Calculations on MoO3 (space group I23, no. 197) with r2SCAN+U yield a G of 32 GPa and an elastic modulus of 76 GPa. With DFT (r2SCAN), we obtain for Fe4Ge (space group R-3m, no. 166) a ρ_calc of 8.18 g/cm³, a formation energy ΔEcp relative to the most competing phases of 4 meV per atom and a DOS(EF) of 0.41 per eV per atom. With AMSET without the carriers' screening of phonons (r2SCAN's bands fitted to HSE06's, with spin-orbit coupling), we obtain for ordered PbTe0.5Se0.5 (space group R-3m, no. 166) (temperature: 900, bands: hse06, carriers: electrons, doping: 19) a μe (AMSET, 900 K) of 137 cm² V⁻¹ s⁻¹, a second-best-axis μn at 900 K computed with AMSET of 134 cm² V⁻¹ s⁻¹, a Fröhlich scattering fraction for electrons in the impurity-free crystal at 900 K of 97 %, an intrinsic electron–polar-phonon scattering rate at 900 K of 115.1 per ps, an electron drift mobility μ computed using AMSET at a carrier density of 10¹⁹ cm⁻³ and 900 K of 127 cm² V⁻¹ s⁻¹ and an electron conductivity σn at 900 K (10¹⁹ electrons/cm³, AMSET) of 248 S/cm. Calculations on ZnGa2SiAs4 (space group I-4, no. 82) with hybrid DFT (HSE06) yield a calculated smallest valence-to-conduction band separation at the same k-point of 1.39 eV. With hybrid DFT (HSE06), we obtain for MgSb2 (space group P21/c) a calculated electronic band gap of 1.0 eV. With r2SCAN+rVV10, we obtain for SrLaAgTe3 (space group Pnma) (temperature: 300) a r2SCAN BTE lattice thermal conductivity along c at 300 K of 0.73 W/(m K). Calculations on a LiY2AlB8(120) slab (space group Amm2, no. 38) with DFT (r2SCAN) yield a specific surface energy of 2.0 J/m2. Calculations on BaGa2H (space group P3m1, no. 156) with DFT (r2SCAN) yield a ΔHf of -0.5 eV/atom. With full matrix elements in PBEsol, on HSE06's bands, we obtain for ZrPtGe (space group F-43m, no. 216) (carriers: holes) a μp (full-matrix-element calculation) of 190 cm² V⁻¹ s⁻¹. As measured, GaP (zinc-blende, F-43m) has a surface energy of 1.9 J/m² ((110) face). With DFT (r2SCAN), we obtain for a 6H-GaP(11-20) slab a specific surface energy of 0.9 J/m2. With r2SCAN+rVV10, we obtain for Ge2SiH2SeCl2 (space group P2_1/c, no. 14) a ρ_calc of 2.92 g/cm³, a formation energy ΔEcp relative to the most competing phases of 79 meV per atom and a cohesive energy Ec of 3.34 eV/atom. Calculations on ZrMo2O8 (space group C2/m, no. 12) with an optimally tuned hybrid with spin-orbit coupling yield a calculated electronic band gap of 5.2 eV. With Boltzmann equation in r2SCAN+rVV10, we obtain for LiGa3SnP4 (space group R3m, no. 160) a proportion of κL due to wave-like phonon tunnelling at 300 K (Boltzmann equation, r2SCAN) of 2.05 %, a maximum-to-minimum directional phonon thermal conductivity ratio at 300 K from vdW-corrected r²SCAN of 5.3, a κ_lat along the lowest-conductivity axis (T = 300 K, r2SCAN+rVV10) of 4.13 W/(m K), a mode-averaged phonon linewidth normalized by frequency at 300 K in r2SCAN with van der Waals corrections of 1.0 % and a lattice thermal conductivity (κxx + κyy + κzz)/3 at 300 K (r2SCAN, BTE) of 15.97 W/(m K). Calculations on Hf3SiO8 (space group P-43m, no. 215) with DFT (r2SCAN) yield a highest Γ-point phonon frequency without LO–TO splitting of 829 cm^-1, a dominant Raman peak position (120–400 cm⁻¹ window) of 340 cm^-1, a Raman scattering efficiency of the strongest peak in the 120–400 cm⁻¹ range of 92.4 10⁻⁹ per cm and steradian, an integrated intensity of the strongest Raman peak between 120 and 400 cm⁻¹ relative to the whole spectrum of 33 % and a total Raman efficiency S_tot in the 120–400 cm⁻¹ window without LO lines of 108.8 10⁻⁹ per cm and steradian. With DFT (r2SCAN), we obtain for Ca2CuNiN2 (space group P4_2/mnm, no. 136) a largest local moment of 0.64 μ_B, a magnetic polarization J of 0.13 T, a Fermi-level spin polarization magnitude of 100 % and an E(lowest non-FM order) − E(FM) of 14 meV per magnetic atom. Calculations on Sc4Mg4O3 (space group F-43m) with r2SCAN+rVV10 (remark: the magnetic order is undecided) yield a largest local moment of 0.16 μ_B, a magnetic polarization J of 0.13 T and a Fermi-level spin polarization magnitude of 9 %. With DFT (r2SCAN), we obtain for Ag2V2Te3 (space group P6_3/mmc, no. 194) a volume per atom of 24 Å3/atom. With Boltzmann equation in r2SCAN, with Ba's mass set to 39, we obtain for KBa2GaO4 (space group Pnma, no. 62) (temperature: 300, mass of: Ba, mass: 39.0) a Γ_4ph/Γ_total of heat-carrying phonons at 300 K (r2SCAN, BTE, mass of one element changed) of 16.6 %, a phonon mean free path at 50% cumulative lattice thermal conductivity at 300 K (BTE, r2SCAN, one element's mass changed) of 12.2 nm, a lattice thermal conductivity along the a axis at 300 K from the Boltzmann transport equation in r2SCAN with the atomic mass of one element changed of 1.63 W/(m K), a b-direction κph at 300 K from the Peierls–Boltzmann equation at the r²SCAN level, with one element assigned a different atomic mass of 1.81 W/(m K) and a κL along c at 300 K (r2SCAN BTE, mass of one atomic species changed) of 1.62 W/(m K). Calculations on a NaAg2(111) slab (space group Fd-3m, no. 227) with DFT (r2SCAN) yield a work function φ of 3.1 eV. In the lab, V2O5 (Pmmn) shows a static permittivity of 13.8. With DFT (r2SCAN), we obtain for V2O5 (space group Fdd2, no. 43) a total (electronic + ionic) dielectric constant of 6. With r2SCAN+rVV10, we obtain for PbBi4Sb4Se (space group I4, no. 79) a G of 14 GPa and an elastic modulus of 39 GPa. Calculations on Hf3Si (space group Pm-3n, no. 223) with DFT (r2SCAN) yield a G of 59 GPa and an elastic modulus of 151 GPa. With DFT (r2SCAN), we obtain for Ti3NbC3N (space group Pm-3m) a ΔHf of -1.2 eV/atom. With rev-vdW-DF2, we obtain for Ba8Bi3C6H6Te3I4F15 (space group P3, no. 143) a ΔHf of -2.2 eV/atom.